[TASK] As vacancy near the interface of Al₂O₃ on an As-terminated In₀.₅Ga₀.₅As(001) surface, 1.1 Å into the In0.5Ga0.5As from interface 1, the upper As-terminated (001) face of In0.5Ga0.5As against Al2O3 (remark: one site in one model; shallow levels aren't counted): charge state stable throughout the band gap of In₀.₅Ga₀.₅As = 1 e